First-principles data

Crystal; Symmetry; System; Functional; Average electron effective mass [m_e]
YAl3O6; C2/m; -; vdW-DF-cx; 0.40
orthorhombic Ge2N2O; Imm2, No. 44; -; PBE; 0.34
rhombohedral AlGaScInO6; R3, No. 146; -0.75% [0001] uniaxial strain; PBEsol; 0.34
PbSc2Te4; R-3m; -; rev-vdW-DF2; 1.65